First-principles data

h-ZrRuP, +1% biaxial strain in the (11-20) plane; r2SCAN; lattice parameter a 6.483 Å; cell length c 3.844 Å; mass density 8.024 g/cm3; average nearest-neighbor distance 2.541 Å; shortest Ru–neighbor distance in the first coordination shell 2.466 Å; distance from ruthenium to the furthest atom in its first coordination sphere 3.050 Å; vs observed: unstrained ZrRuP (Fe2P type, P-62m): a = 6.459, c = 3.778 Å (298 K)